Calculated properties

formula	symmetry	case	functional	remark	net spin moment [μB per atom]
RhNi3	Pmmn	-	GAM	-	0.84
NiCo₃Al₂	P4/mmm	-	optB86b-vdW	-	0.36
PdCo2NiGe2	P3m1	(11-20) surface, 4.0 Å film	optB86b-vdW	-	0.51
VMnFeGa (1 1 0)	F4̄3m	d_slab = 6.0 Å	DFT-r2SCAN	doubtful	0.97
Co₈Al (1 1 0)	I4/mmm	d_slab = 10.5 Å	BLYP	-	1.36
Na2CrF4	P21/c	-	SCAN+rVV10	-	0.57
MnGeO3	C2/c	-	DFT-PBEsol	not the ground state	1.00
CoNiAl6	R3m	(11-20) surface, 6.9 Å film	DFT-PBEsol	-	0.19
Pb₂FeBiO₆ (0 1 0)	C2/m	d_slab = 11.3 Å	DFT (LDA)	not the ground state	0.30
YMnSiN	-	(100)-oriented slab, ~7 Å thick, indexed on the ordered crystal's axes	DFT-PBEsol	-	0.46
Pt₃Ag₂	-	(0001)-oriented slab, thickness ~12 Å, Ni replacing the outermost Pt atoms	DFT-r2SCAN	-	0.32
Pb₂TaRuO₆ (112̄0)	R3̄	d_slab = 8.5 Å	DFT-r2SCAN	-	0.10
Hf₂VS₄Te₂	C2/m	-	rVV10	-	0.17
TaCo₅	Cmmm	-	DFT-HSE06	-	1.15
RhPdNiAl	F4̄3m	-	HSE12s	doubtful: the run may have ended in a false, metastable or unconverged electronic or spin state	0.36
Co₃Pt₂Ni₄ (1 1 0)	C2/m	d_slab = 9.7 Å	HISS	doubtful: the cells may be in different spin or electronic states, so their differences needn't come from the stated change	1.20
Co₂Pd₂Ni₅	-	(100)-oriented slab, ~10 Å thick, indexed on the ordered crystal's axes	DFT-r2SCAN	-	0.93
ordered PuSe₀.₅S₀.₅	P4/mmm	-	PBEsol+SOC	-	2.49
LaYRhCu	-	(110)-oriented slab, thickness ~10 Å, Pr replacing the outermost La atoms	DFT-PBEsol	-	0.33
Pu₂Rh₂In	P4/mbm	-	DFT-HSE06	-	2.03
Fe₈Sn	I4/mmm	-	DFT-HSE06	-	2.45
Fe₅Al₆ (0 0 1)	Immm	d_slab = 5.9 Å	HISS	-	1.24
CaCuP2	-	(100) film, about 10 Å thick (on the ordered crystal's own axes), with La for the outermost Ca	DFT-PBEsol	-	0.03
MnFeS₃ (0 1 0)	P2₁/m	d_slab = 8.1 Å	DFT (LDA)	doubtful	0.28
TaMnRuGa (1 1 0)	F4̄3m	d_slab = 6.4 Å	DFT-HSE06	-	0.78
MnNi2Al3	P4/mmm	(110) surface, 7.9 Å film	HSE12	-	0.55
MnFe₄Co₆Ge	Imm2	-	DFT-PBEsol	-	1.94
BaUTe₄ (1 0 0)	C2/m	d_slab = 6.1 Å	PBEsol+SOC	doubtful	0.32
GdPd2In	Fm-3m	(110) surface, 9.5 Å film	HISS	-	1.82
double perovskite La₂NiTiO₆	-	-	WC	-	0.20
Nb₂Co₃Ag (0 1 0)	Ama2	d_slab = 4.1 Å	DFT-r2SCAN	-	0.76
MnAl₂Ga	P4₂/mnm	-	DFT-PBEsol	-	0.25